Simulation summary

Task: estimate the DFT-r2SCAN result for VBeLa3S7 (P63).
Answer: root-mean-square displacement of sulfur along the c axis at 298 K 0.093 angstrom and 298 K rms displacement ⟨u_⊥c²⟩^(1/2) of sulfur atoms 0.096 angstrom

Task: estimate the r2SCAN+rVV10 result for InAgSiSe4 (I-4).
Answer: root-mean-square displacement of selenium along the c axis at 298 K 0.138 angstrom and 298 K rms displacement ⟨u_⊥c²⟩^(1/2) of selenium atoms 0.124 angstrom

Q: What does DFT-r2SCAN give for Ca2Ge3O8 (C2/m)?
A: The rms displacement of Ca along the a axis at 298 K is 0.069 angstrom, the rms vibrational amplitude of Ca in the b direction at 298 K is 0.073 angstrom, the root-mean-square displacement of calcium along the c axis at 298 K is 0.077 angstrom, the rms displacement of Ge along the a axis at 298 K is 0.067 angstrom, the rms vibrational amplitude of Ge in the b direction at 298 K is 0.060 angstrom and the root-mean-square displacement of germanium along the c axis at 298 K is 0.058 angstrom.

Q: What does r2SCAN+rVV10 give for HgAg2SiTe4 (I-42m)?
A: The root-mean-square displacement of silver along the c axis at 298 K is 0.204 angstrom, the 298 K rms displacement ⟨u_⊥c²⟩^(1/2) of silver atoms is 0.194 angstrom, the root-mean-square displacement of mercury along the c axis at 298 K is 0.202 angstrom, the 298 K rms displacement ⟨u_⊥c²⟩^(1/2) of mercury atoms is 0.183 angstrom, the root-mean-square displacement of silicon along the c axis at 298 K is 0.117 angstrom and the 298 K rms displacement ⟨u_⊥c²⟩^(1/2) of silicon atoms is 0.113 angstrom.

Task: estimate the DFT-r2SCAN result for CuHo2Ge4O12 (P-1).
Answer: rms displacement of Ho along the a axis at 298 K 0.081 angstrom, rms vibrational amplitude of Ho in the b direction at 298 K 0.067 angstrom, root-mean-square displacement of holmium along the c axis at 298 K 0.074 angstrom, rms displacement of Cu along the a axis at 298 K 0.090 angstrom, rms vibrational amplitude of Cu in the b direction at 298 K 0.107 angstrom and root-mean-square displacement of copper along the c axis at 298 K 0.083 angstrom

Task: estimate the r2SCAN+U result for PtMnTeO6 (P-31c).
Answer: root-mean-square displacement of oxygen along the c axis at 298 K 0.082 angstrom and 298 K rms displacement ⟨u_⊥c²⟩^(1/2) of oxygen atoms 0.074 angstrom

Q: What does DFT-r2SCAN give for Ba4B2ON4 (Cmce)?
A: The rms displacement of Ba along the a axis at 298 K is 0.109 angstrom, the rms vibrational amplitude of Ba in the b direction at 298 K is 0.106 angstrom, the root-mean-square displacement of barium along the c axis at 298 K is 0.106 angstrom, the rms displacement of B along the a axis at 298 K is 0.095 angstrom, the rms vibrational amplitude of B in the b direction at 298 K is 0.109 angstrom and the root-mean-square displacement of boron along the c axis at 298 K is 0.108 angstrom.

Q: What does r2SCAN+U give for MoScO4 (Pbcn)?
A: The rms displacement of Sc along the a axis at 298 K is 0.076 angstrom, the rms vibrational amplitude of Sc in the b direction at 298 K is 0.077 angstrom, the root-mean-square displacement of scandium along the c axis at 298 K is 0.068 angstrom, the rms displacement of Mo along the a axis at 298 K is 0.056 angstrom, the rms vibrational amplitude of Mo in the b direction at 298 K is 0.056 angstrom and the root-mean-square displacement of molybdenum along the c axis at 298 K is 0.057 angstrom.

Q: What does r2SCAN+U give for K2FeP2O7 (P-421m)?
A: The root-mean-square displacement of potassium along the c axis at 298 K is 0.118 angstrom, the 298 K rms displacement ⟨u_⊥c²⟩^(1/2) of potassium atoms is 0.133 angstrom, the root-mean-square displacement of iron along the c axis at 298 K is 0.131 angstrom, the 298 K rms displacement ⟨u_⊥c²⟩^(1/2) of iron atoms is 0.090 angstrom, the root-mean-square displacement of phosphorus along the c axis at 298 K is 0.096 angstrom and the 298 K rms displacement ⟨u_⊥c²⟩^(1/2) of phosphorus atoms is 0.088 angstrom.

Q: What does DFT-r2SCAN give for titanite-type NaTiO5P?
A: The rms displacement of Na along the a axis at 298 K is 0.146 angstrom, the rms vibrational amplitude of Na in the b direction at 298 K is 0.083 angstrom, the root-mean-square displacement of sodium along the c axis at 298 K is 0.204 angstrom, the rms displacement of Ti along the a axis at 298 K is 0.071 angstrom, the rms vibrational amplitude of Ti in the b direction at 298 K is 0.071 angstrom and the root-mean-square displacement of titanium along the c axis at 298 K is 0.062 angstrom.

Task: estimate the r2SCAN+U result for CrGeVO6 (P42nm).
Answer: root-mean-square displacement of oxygen along the c axis at 298 K 0.060 angstrom and 298 K rms displacement ⟨u_⊥c²⟩^(1/2) of oxygen atoms 0.069 angstrom

Q: What does r2SCAN+U give for MnPrGeO5 (P-1)?
A: The rms displacement of Pr along the a axis at 298 K is 0.065 angstrom, the rms vibrational amplitude of Pr in the b direction at 298 K is 0.073 angstrom, the root-mean-square displacement of praseodymium along the c axis at 298 K is 0.074 angstrom, the rms displacement of Mn along the a axis at 298 K is 0.073 angstrom, the rms vibrational amplitude of Mn in the b direction at 298 K is 0.065 angstrom and the root-mean-square displacement of manganese along the c axis at 298 K is 0.059 angstrom.

Task: estimate the DFT-r2SCAN result for Sr2YZrO6 (P21/c).
Answer: rms displacement of Sr along the a axis at 298 K 0.094 angstrom, rms vibrational amplitude of Sr in the b direction at 298 K 0.091 angstrom, root-mean-square displacement of strontium along the c axis at 298 K 0.101 angstrom, rms displacement of Y along the a axis at 298 K 0.076 angstrom, rms vibrational amplitude of Y in the b direction at 298 K 0.073 angstrom and root-mean-square displacement of yttrium along the c axis at 298 K 0.078 angstrom

Q: What does r2SCAN+U give for RbCrS2O8 (P-3)?
A: The root-mean-square displacement of oxygen along the c axis at 298 K is 0.121 angstrom and the 298 K rms displacement ⟨u_⊥c²⟩^(1/2) of oxygen atoms is 0.101 angstrom.

Q: What does r2SCAN+rVV10 give for BiMgCa2Sb (Cmc21)?
A: The rms displacement of Bi along the a axis at 298 K is 0.092 angstrom, the rms vibrational amplitude of Bi in the b direction at 298 K is 0.105 angstrom, the root-mean-square displacement of bismuth along the c axis at 298 K is 0.153 angstrom, the rms displacement of Sb along the a axis at 298 K is 0.091 angstrom, the rms vibrational amplitude of Sb in the b direction at 298 K is 0.103 angstrom and the root-mean-square displacement of antimony along the c axis at 298 K is 0.100 angstrom.

Task: estimate the DFT-r2SCAN result for Li-natrolite (Li2Al2Si3O10·2H2O).
Answer: rms displacement of O along the a axis at 298 K 0.118 angstrom, rms vibrational amplitude of O in the b direction at 298 K 0.118 angstrom and root-mean-square displacement of oxygen along the c axis at 298 K 0.123 angstrom